At the DFT-r2SCAN level, Mg4Sn3SiN8 in R3m shows a volume of 13.2 Å³ per atom.